compound, space group, functional, maximum first-shell Ir–neighbour separation r_max [angstrom]
Y2IrSi, Amm2, r²SCAN, 2.466